DFT results

Formula, Space group, Case, Theory, Remark, Result
HgCd2Se3, Cm, "neutral native Se interstitial (Se_{i}), 30-atom cell, μ_i = μ_i(pure element)", PET-OMat-S (machine-learned potential), -, ΔE_f 1.3 eV
Be2Hg5Te7, Cm, "neutral Te vacancy (site 1 of 7), 42-atom cell", r²SCAN, -, average nearest-neighbor outward relaxation at the defect site 0.024 angstrom; displacement d_max of the most displaced host atom 3.686 angstrom
ordered SrPbSTe0.5Se0.5, Pm, -, r²SCAN, -, volume 30 A^3/atom
Mo5S6Se4, Cm, "sheet, 2 layers", r²SCAN+D3(BJ), -, electron affinity 4.2 eV
BaMg2Ag2Ga2, R-3m, "(10-11) surface, 11.6 Å film", r²SCAN, doubtful, density of states within about 0.2 eV of the Fermi energy 0.411 states/eV per atom
Ti4In2C, I41/amd, "Nb substituting for Ti (13-fold site), 1 in 16", GGA-PBEsol, -, substitutional energy 0.4 eV
Ta6WMo5, Immm, -, r²SCAN, -, calculated band-gap energy 0.0 eV
CaLa2CBi, P4/mmm, "neutral vacant Bi site (Va_{Bi}), periodic cell with 30 atoms", r²SCAN+SOC, -, density of states within about 0.4 eV of the Fermi energy 0.599 states/eV per atom
ordered Sc0.375In0.25Al0.375N, P2/m, -, HSE, -, calculated largest energy gap near the Fermi level 2.714 eV; calculated HOMO-LUMO gap 2.714 eV
Sc2S3(010) surface, C2/c, 5.4-Å-thick slab, r²SCAN+D3(BJ), -, electron affinity 3.7 eV
MoZn3, Pm-3m, "(111) surface, 11.0 Å film", MS1, -, density of states within about 0.2 eV of the Fermi energy 0.530 states/eV per atom
PtSiS3, C2/m, -, r²SCAN+rVV10, -, hole effective mass m_h* harmonically averaged over directions 0.974 mₑ; median optical excitation energy 5.826 eV
V2CdBr6, -, "neutral Br vacancy (next to 3 V) in a sheet, 27-atom cell, from the pure elements", GGA-PBEsol, not the ground state, ΔE_f 3.5 eV
CrF5, Pbcm, "Mn dopant on a Cr site (Mn_{Cr}), 1 of 4 replaced", EV93, -, total spin magnetic moment of the cell 5.001 Bohr magnetons; maximum site-projected spin moment 2.045 Bohr magnetons
InRh2Zr2(100) surface, P4/mbm, 3.7-Å-thick slab, optB88-vdW, -, work function Φ 3.3 eV
Ag2Mg6Sr, P4/mmm, "Y dopant on a Sr site (Y_{Sr}), 1 of 4 replaced", GGA-PBEsol, -, density of states within about 0.4 eV of the Fermi energy 0.441 states/eV per atom
CuAu5, -, "film, in (100) orientation,, thickness ≈ 10 Å, Pd substituted for the outermost Au", GGA-PBEsol, -, work function Φ 5.1 eV
FeMnGe(010) surface, Pmmn, 7.5-Å-thick slab, LDA, doubtful: it includes the strain energy of another functional's geometry, surface formation energy 2.5 J/m^2
Rh3La2Ge(10-10) surface, P6_3/mmc, 4.9-Å-thick slab, MACE-MPA-0 (machine-learned potential), -, surface formation energy 1.1 J/m^2
ordered BaTa2.5Nb1.5O6, Fmmm, -, TM, -, density of states within about 0.4 eV of the Fermi energy 0.223 states/eV per atom
AlKC2O6, R-3, -, HSE, -, lattice constant a 4.702 angstrom; c lattice constant 18.06 angstrom
Bi5S8, F-43m, "P dopant on a S site (P_{S}) (3-fold site), 1 of 16 replaced", r²SCAN+rVV10, "doubtful: the cells may differ in a second way, such as a distortion that only some of them made, so their differences needn't come from the stated change", density of states within about 0.4 eV of the Fermi energy 0.299 states/eV per atom
Ti8Ta, I4/mmm, -, HSEsol, -, calculated band-gap energy 0.0 eV
BaAuO2, P63/mmc, "(11-20) surface, 8.4 Å film", GGA-PBEsol, "doubtful: a missing or small moment may come from starting with too little spin, or none", density of states within about 0.2 eV of the Fermi energy 1.563 states/eV per atom
Au2Ba8P(001) surface, C2/m, 14.8-Å-thick slab, r²SCAN+D3(BJ)-ATM, -, density of states within about 0.2 eV of the Fermi energy 1.125 states/eV per atom
GaPd6Ba2As, R-3m, "neutral vacant Pd site (Va_{Pd}), 30-atom cell, μ_i = μ_i(pure element)", GGA-PBEsol, -, ΔE_f 1.0 eV
AlIn2As2Sb(010) surface, Cm, 10.8-Å-thick slab, LDA, -, electron affinity 4.2 eV
AuTe2Br, P1, -, rVV10, -, bulk elastic modulus 35 GPa
Cu6Pd6La, C2/m, "neutral N at an interstitial site (N_{i}), periodic cell with 26 atoms", N12, -, density of states within about 0.4 eV of the Fermi energy 0.402 states/eV per atom
ZnAgPd3(001) surface, C2/m, 14.1-Å-thick slab, r²SCAN+SOC, -, density of states within about 0.2 eV of the Fermi energy 0.370 states/eV per atom
AlIn5P5Sb, P3m1, "S dopant on a P site (S_{P}) (site 2 of 5), 1 of 15 replaced", MACE-MPA-0+D3(BJ) (machine-learned potential), -, substitutional energy -0.6 eV
FeSc3C3, Cmcm, "Pt dopant on a Fe site (Pt_{Fe}), 1 of 4 replaced", N12, -, density of states within about 0.4 eV of the Fermi energy 0.586 states/eV per atom; degree of spin polarisation around E_F 3.06 %; total spin magnetic moment of the cell 1.633 Bohr magnetons; maximum site-projected spin moment 0.794 Bohr magnetons